Au₅Ru (space group C2/m, No. 12) by DFT-r2SCAN → volumetric mass density 17.81 g/cm^3, conventional unit-cell parameter β 103.9 deg, avg. NN distance at the Ru site (12 neighbors) 2.845 Å
ordered Hf₀.₇₅Zr₀.₂₅Sb₀.₅As₀.₅ (space group P3̄m1, No. 164), P-3m1 order with 20% unlike pairs by DFT-r2SCAN → volumetric mass density 9.715 g/cm^3, mean nearest-neighbour distance 2.727 Å, a-axis lattice constant 3.907 Å, unit-cell edge length c 26.38 Å
Mo₂S₂Se₂Te₂W (space group P3m1, No. 156), P3m1 order with 8% unlike pairs by r2SCAN+rVV10 → volumetric mass density 7.194 g/cm^3, mean nearest-neighbour distance 2.545 Å, a-axis lattice constant 3.325 Å, unit-cell edge length c 41.13 Å
CsRbNa2SeS (space group Amm2) by DFT-HSE06 → volumetric mass density 3.353 g/cm^3, mean nearest-neighbour distance 3.095 Å, a-axis lattice constant 9.697 Å, unit-cell edge length b 9.696 Å, unit-cell edge length c 15.82 Å
SnIr3O8 (space group Immm) by DFT-r2SCAN → volumetric mass density 10.35 g/cm^3, mean nearest-neighbour distance 1.979 Å, a-axis lattice constant 6.365 Å, unit-cell edge length b 6.432 Å, unit-cell edge length c 6.455 Å, avg. NN distance at the Sn site (6 neighbors) 2.046 Å
CaCoF6 (space group R-3m) by DFT-r2SCAN → volumetric mass density 3.784 g/cm^3, mean nearest-neighbour distance 1.928 Å, a-axis lattice constant 6.925 Å, unit-cell edge length c 6.751 Å, avg. NN distance at the Ca site (12 neighbors) 2.613 Å
V2CoNi2Si4 (space group P3m1) by DFT-r2SCAN → volumetric mass density 5.404 g/cm^3, mean nearest-neighbour distance 2.329 Å, a-axis lattice constant 3.779 Å, unit-cell edge length c 9.701 Å, avg. NN distance at the V site (7 neighbors) 2.498 Å
C₂SiV (space group R3m, No. 160) by DFT-r2SCAN → volumetric mass density 3.916 g/cm^3, mean nearest-neighbour distance 1.905 Å, a-axis lattice constant 3.096 Å, unit-cell edge length c 15.80 Å, avg. NN distance at the V site (4 neighbors) 1.958 Å
Pt₃Ru (space group Pm3̄m, No. 221) by DFT-r2SCAN → volumetric mass density 19.16 g/cm^3, mean nearest-neighbour distance 2.760 Å, a-axis lattice constant 3.904 Å, avg. NN distance at the Pt site (12 neighbors) 2.760 Å
Bi₇SbTe₁₂ (space group Pm, No. 6) by r2SCAN+D3(BJ) → volumetric mass density 7.417 g/cm^3, mean nearest-neighbour distance 2.964 Å, a-axis lattice constant 12.31 Å, unit-cell edge length b 4.335 Å, unit-cell edge length c 13.07 Å, conventional unit-cell parameter β 90.14 deg
BiO₆PSr (space group P312, No. 149) by DFT-r2SCAN → volumetric mass density 5.805 g/cm^3, mean nearest-neighbour distance 1.862 Å, a-axis lattice constant 5.125 Å, unit-cell edge length c 5.326 Å, avg. NN distance at the Sr site (6 neighbors) 2.540 Å
SiTa (space group I4̄m2, No. 119) by DFT-r2SCAN → volumetric mass density 10.40 g/cm^3, mean nearest-neighbour distance 2.525 Å, a-axis lattice constant 4.846 Å, unit-cell edge length c 2.843 Å, avg. NN distance at the Ta site (6 neighbors) 2.631 Å
MnAu3 (space group I4/mmm) by DFT-PBEsol (remark: not the ground state) → volumetric mass density 16.36 g/cm^3, mean nearest-neighbour distance 2.827 Å, a-axis lattice constant 4.042 Å, unit-cell edge length c 16.04 Å, avg. NN distance at the Au site (12 neighbors) 2.851 Å
Bi₂Rh (space group C2/m, No. 12) by DFT-PBEsol → volumetric mass density 11.79 g/cm^3, mean nearest-neighbour distance 2.765 Å, a-axis lattice constant 12.63 Å, unit-cell edge length b 4.206 Å, unit-cell edge length c 5.685 Å, conventional unit-cell parameter β 103.8 deg; vs experimental value: Bi2Rh (β): density 11.4 g/cm³ (X-ray)
GaGdRh (space group Cmcm, No. 63) by DFT-PBEsol → volumetric mass density 9.683 g/cm^3, mean nearest-neighbour distance 2.707 Å, a-axis lattice constant 3.613 Å, unit-cell edge length b 10.80 Å, unit-cell edge length c 5.800 Å, minimum nearest-neighbour distance for Rh 2.562 Å
Se (space group P3121) by DFT-PBEsol → volumetric mass density 5.451 g/cm^3, mean nearest-neighbour distance 2.442 Å, a-axis lattice constant 4.031 Å, unit-cell edge length c 5.128 Å, avg. NN distance at the Se site (2 neighbors) 2.442 Å; vs experimental value: density 4.8 g/cm³ (hexagonal-rhombohedral, gray), a = 4.364, c = 4.959 Å (hexagonal, 299 K, X-ray diffraction)
Al₂C₂NbZr₃ (space group P3m1, No. 156) by DFT-r2SCAN → volumetric mass density 5.566 g/cm^3, mean nearest-neighbour distance 2.439 Å, a-axis lattice constant 3.258 Å, unit-cell edge length c 14.43 Å, avg. NN distance at the Al site (12 neighbors) 3.130 Å
C₅Si₄Zr (space group R3m, No. 160) by DFT-r2SCAN → volumetric mass density 3.812 g/cm^3, mean nearest-neighbour distance 1.915 Å, a-axis lattice constant 3.170 Å, unit-cell edge length c 39.59 Å, avg. NN distance at the Zr site (4 neighbors) 2.121 Å
titanium(IV) nitride (Ti₃N₄) (space group Pnma, No. 62) by DFT-PBEsol → volumetric mass density 4.854 g/cm^3, mean nearest-neighbour distance 1.971 Å, a-axis lattice constant 9.213 Å, unit-cell edge length b 2.985 Å, unit-cell edge length c 9.935 Å, mean distance between the Ti site and its first-shell neighbors 2.095 Å
CdGa₂S₂Se₂ (space group P1, No. 1) by DFT-HSE06 → volumetric mass density 4.542 g/cm^3, mean nearest-neighbour distance 2.366 Å, a-axis lattice constant 5.711 Å, unit-cell edge length b 5.743 Å, unit-cell edge length c 6.591 Å, avg. NN distance at the Cd site (4 neighbors) 2.604 Å
Al₅NiRh₄ (space group P4/mmm, No. 123) by DFT-r2SCAN → volumetric mass density 7.774 g/cm^3, mean nearest-neighbour distance 2.553 Å, a-axis lattice constant 2.970 Å, unit-cell edge length c 14.66 Å, avg. NN distance at the Rh site (8 neighbors) 2.577 Å
PSb₅Sc₆ (space group C2/m, No. 12) by DFT-r2SCAN → volumetric mass density 5.170 g/cm^3, mean nearest-neighbour distance 2.813 Å, a-axis lattice constant 7.111 Å, unit-cell edge length b 12.29 Å, unit-cell edge length c 7.094 Å, conventional unit-cell parameter β 109.6 deg
L12 Fe₃Ga, +2% uniaxial strain along [110] by DFT-r2SCAN → volumetric mass density 8.127 g/cm^3, mean nearest-neighbour distance 2.562 Å, distance from iron to the closest atom in its first coordination shell 2.562 Å, maximum distance from Fe to its first-shell neighbors 2.626 Å, mean strain normal to the load axis -0.759 %
ordered SnZnSe₀.₅Te₁.₅ (space group I4/mmm, No. 139) by DFT-r2SCAN → volumetric mass density 6.445 g/cm^3, mean nearest-neighbour distance 2.924 Å, a-axis lattice constant 5.935 Å, unit-cell edge length c 12.14 Å, avg. NN distance at the Zn site (6 neighbors) 2.994 Å
ordered Ca₀.₅Sr₀.₅PTe₁.₅Se₁.₅ (space group P1, No. 1) by HSE06+D3 → volumetric mass density 4.245 g/cm^3, mean nearest-neighbour distance 2.437 Å, a-axis lattice constant 7.057 Å, unit-cell edge length b 7.189 Å, unit-cell edge length c 8.126 Å, avg. NN distance at the Sr site (6 neighbors) 3.240 Å
SnTe2 (space group R-3m) by r2SCAN+rVV10 → volumetric mass density 6.591 g/cm^3, mean nearest-neighbour distance 2.983 Å, a-axis lattice constant 4.214 Å, unit-cell edge length c 36.76 Å, minimum nearest-neighbour distance for Sn 2.977 Å
AgCu₂In₂NiZr₂ (space group P4̄m2, No. 115) by DFT-r2SCAN → volumetric mass density 8.708 g/cm^3, mean nearest-neighbour distance 2.761 Å, a-axis lattice constant 4.531 Å, unit-cell edge length c 6.555 Å, avg. NN distance at the Ag site (8 neighbors) 2.847 Å
C6H12S2 (space group P-1) by HSE06+D3 → volumetric mass density 1.209 g/cm^3, mean nearest-neighbour distance 1.171 Å, a-axis lattice constant 4.590 Å, unit-cell edge length b 9.480 Å, unit-cell edge length c 10.25 Å, mean distance between the S site and its first-shell neighbors 1.712 Å
HfMnSe₄ (space group C2/m, No. 12) by r2SCAN+rVV10 → volumetric mass density 6.531 g/cm^3, mean nearest-neighbour distance 2.548 Å, a-axis lattice constant 13.61 Å, unit-cell edge length b 3.666 Å, unit-cell edge length c 6.262 Å, conventional unit-cell parameter β 116.6 deg
hcp chromium by DFT-r2SCAN → volumetric mass density 7.455 g/cm^3, mean nearest-neighbour distance 2.447 Å, a-axis lattice constant 2.447 Å, unit-cell edge length c 4.468 Å, minimum nearest-neighbour distance for Cr 2.447 Å; vs experimental value: Cr (Im-3m): density 7.18 g/cm³ (293 K)
N₂RuWZr (space group R3m, No. 160) by DFT-r2SCAN → volumetric mass density 11.11 g/cm^3, mean nearest-neighbour distance 2.112 Å, a-axis lattice constant 3.109 Å, unit-cell edge length c 21.66 Å, avg. NN distance at the W site (3 neighbors) 2.155 Å
MnCo2Pt4Ni (space group P2/m) by DFT-PBEsol → volumetric mass density 15.97 g/cm^3, mean nearest-neighbour distance 2.627 Å, a-axis lattice constant 4.537 Å, unit-cell edge length b 2.685 Å, unit-cell edge length c 8.817 Å, conventional unit-cell parameter β 101.7 deg